{"compound": "SrGeN2", "space_group": "I-42d", "method": "DFT (PBEsol)", "V/N [Å³ per atom]": 14.2}